Computed values

With HSE, we obtain for monoclinic Ca4GeSiO8 in P21/m a calculated direct band gap of 5.78 eV.
With HSE, we obtain for monoclinic CsMgSiTe3 in P21/c a calculated direct band gap of 2.78 eV and a calculated band gap including spin-orbit coupling of 2.69 eV.
With HSE, we obtain for cubic Cs2NaBiO3 (cesium sodium bismuth oxide) in P213 an enthalpy of formation of -1.29 eV per atom.
With r²SCAN, we obtain for monoclinic CuV4O10 (copper vanadium oxide) in C2/m an enthalpy of formation of -2.33 eV per atom.
Calculations on orthorhombic intermetallic MnIr2Al4 in Immm with r²SCAN yield a highest magnetic moment on any atom of 3.38 μ_B, a magnetisation μ_0M of 0.00 T, a Fermi-level spin polarization magnitude of 0.00 % and a FM stabilisation energy against the most favourable competing order of -156 meV per magnetic atom.
With HSE, we obtain for RaBa23Bi15O61(NO3) in R3m a calculated direct band gap of 1.57 eV.
Calculations on cubic Sr3IrO6 (strontium iridium oxide) in Pa-3 with r²SCAN+rVV10 yield an enthalpy of formation of -2.26 eV per atom.
Calculations on orthorhombic ordered W0.5Mo0.5O3 in Pnma with HSE yield a calculated direct band gap of 3.60 eV, a mass density of 5.48 g/cm³ and an energy above the convex hull of competing phases of 28 meV atom⁻¹.
With r²SCAN, we obtain for interstitial He in ScZrRhAg in P4/nmm a Δμ_tot of the cell upon incorporation of a single He atom of 0.00 μ_B.
With r²SCANh, we obtain for triclinic La8Ta6SiTeO32 in P1 a mass density of 7.45 g/cm³ and an energy above the convex hull of competing phases of 38 meV atom⁻¹.
With r²SCAN, we obtain for Nb2GaC MAX phase in P63/mmc a net spin moment of 0.00 μ_B/atom.
With r²SCAN, we obtain for the cubic intermetallic Co2MnAl (331) surface in Fm-3m a work function Φ of 4.44 eV.
With r²SCAN, we obtain for triclinic CaPtSiO5 in P-1 an incompressibility of 108 GPa.
Calculations on tetragonal intermetallic MnFeCo2 in P4/mmm with r²SCAN yield a square root of the Fermi-surface average of v_F² of 5.36 10⁵ m/s, an a-axis plasma frequency of 4.42 eV, an ω_p,b of 4.42 eV and a c-axis plasma frequency of 4.60 eV.
Calculations on the (01-11) face of trigonal In5Te (indium telluride) in P-3m1 with r²SCAN+rVV10 yield a specific surface energy of 0.49 J/m^2.
Calculations on NiHf(BO3)2 in R-3 with HSE06, on the structure from r²SCAN+U yield a high-frequency dielectric constant ε_∞ of 3.54.